DFT results

compound	space group	case	theory	remark	top optical phonon [cm⁻¹]	experiment
sulvanite-type Cu3TaSe4	P-43m	-	GGA-PBE	without LO-TO splitting	270	-
WS2 (tungsten sulfide)	-	freestanding sheet, +0.5% in-plane uniaxial strain perpendicular to the shortest lattice vector	GFN1-xTB (tight binding)	without LO-TO splitting	449	-
AlBN2	R3m	biaxial ε∥ = -1%, (0001) plane	GGA-PBEsol	without LO-TO splitting	1025	-
TiO2 (titanium oxide)	P4_2/nmc	-	GGA-PBE	without LO-TO splitting	633	TiO2 (rutile, P42/mnm): highest zone-centre phonon 826 cm⁻¹ (B2g, highest Raman-active mode)